Computed values

Li2TcCl6 (C2/m, No. 12), double counting: following, kelvin: 600
functional: PBEsol+DMFT at 600 K
share of the density of states projected onto magnetic ions at the poorer edge of that gap: 0.0 %

Ba2La2MnW2O12 (R-3m)
functional: PBEsol+DMFT at 600 K
share of the density of states projected onto magnetic ions at the poorer edge of that gap: 1 %

LiMnTiI6 (P312), double counting: following, kelvin: 600
functional: PBEsol+DMFT at 600 K
share of the density of states projected onto magnetic ions at the poorer edge of that gap: 84 %

CdCl2-type NiI2 (R-3m), double counting: following, kelvin: 600
functional: PBEsol+DMFT at 600 K
share of the density of states projected onto magnetic ions at the poorer edge of that gap: 27 %

Cs3V2Br9 (P63/mmc, No. 194), double counting: following, kelvin: 600
functional: PBEsol+DMFT at 600 K
share of the density of states projected onto magnetic ions at the poorer edge of that gap: 79 %

alpha-NiS (P63/mmc), double counting: following, kelvin: 600
functional: PBEsol+DMFT at 600 K
share of the density of states projected onto magnetic ions at the poorer edge of that gap: 0.0 %

Sr2Mn2O5 (Pbam, No. 55), double counting: following, kelvin: 600
functional: PBEsol+DMFT at 600 K
share of the density of states projected onto magnetic ions at the poorer edge of that gap: 60 %

Sr2MnTiO6 (Fm-3m), double counting: following, kelvin: 600
functional: PBEsol+DMFT at 600 K
share of the density of states projected onto magnetic ions at the poorer edge of that gap: 58 %

YMnPO (P4/nmm), double counting: following, kelvin: 600
functional: PBEsol+DMFT at 600 K
share of the density of states projected onto magnetic ions at the poorer edge of that gap: 46 %

Y2MnS4 (Cmc21), double counting: following, kelvin: 600
functional: PBEsol+DMFT at 600 K
share of the density of states projected onto magnetic ions at the poorer edge of that gap: 3 %

AgAs2O6 (C2/m, No. 12), double counting: following, kelvin: 600
functional: PBEsol+DMFT at 600 K
share of the density of states projected onto magnetic ions at the poorer edge of that gap: 46 %

Sr2CoRuO6 (C2/m, No. 12), double counting: following, kelvin: 600
functional: PBEsol+DMFT at 600 K
share of the density of states projected onto magnetic ions at the poorer edge of that gap: 9 %